DFT results

In3P2SI [Pmn21] by r²SCAN+rVV10 -> vertical energy spacing from the valence band edge to the next band below 0.47 eV, minimum energy separation to the next conduction band for states near the CBM 0.38 eV, closest approach in energy of the top valence band to the next lower band around the VBM 0.35 eV, average in-plane electron effective mass 0.15 mₑ
InGaS3 [No. 164] by r²SCAN+rVV10 -> vertical energy spacing from the valence band edge to the next band below 0.00 eV, minimum energy separation to the next conduction band for states near the CBM 0.27 eV, closest approach in energy of the top valence band to the next lower band around the VBM 0.00 eV, splitting between the spin-up and spin-down conduction band minima 0.00 eV, absolute VBM offset between spin channels 0.00 eV, average in-plane electron effective mass 0.20 mₑ
Mg3Ga4Se4S5 [No. 164] by r²SCAN+rVV10 -> vertical energy spacing from the valence band edge to the next band below 0.00 eV, minimum energy separation to the next conduction band for states near the CBM 0.08 eV, closest approach in energy of the top valence band to the next lower band around the VBM 0.00 eV, average in-plane electron effective mass 0.15 mₑ
Tl3I2Br [No. 65] by r²SCAN+rVV10 -> vertical energy spacing from the valence band edge to the next band below 0.11 eV, minimum energy separation to the next conduction band for states near the CBM 0.65 eV, closest approach in energy of the top valence band to the next lower band around the VBM 0.09 eV
Mg2Ga2O5 [No. 12] by DFT (r2SCAN) -> vertical energy spacing from the valence band edge to the next band below 0.18 eV, minimum energy separation to the next conduction band for states near the CBM 2.04 eV, closest approach in energy of the top valence band to the next lower band around the VBM 0.08 eV, splitting between the spin-up and spin-down conduction band minima 0.00 eV, absolute VBM offset between spin channels 0.00 eV
Ca4GeS5 [No. 139] by a calculation of effective masses (r²SCAN on HSE06's structure, without spin-orbit coupling) -> vertical energy spacing from the valence band edge to the next band below 1.80 eV, minimum energy separation to the next conduction band for states near the CBM 0.42 eV, closest approach in energy of the top valence band to the next lower band around the VBM 1.71 eV, larger of mean m_e* and mean m_h* at the r²SCAN level 0.24 mₑ
Ag2FeGaTe4 [No. 115] by r²SCAN+rVV10 -> vertical energy spacing from the valence band edge to the next band below 0.35 eV, minimum energy separation to the next conduction band for states near the CBM 0.04 eV, closest approach in energy of the top valence band to the next lower band around the VBM 0.25 eV
CaCuICl2 [No. 164] by r²SCAN+rVV10 -> vertical energy spacing from the valence band edge to the next band below 0.00 eV, minimum energy separation to the next conduction band for states near the CBM 0.15 eV, closest approach in energy of the top valence band to the next lower band around the VBM 0.00 eV, splitting between the spin-up and spin-down conduction band minima 0.00 eV, absolute VBM offset between spin channels 0.00 eV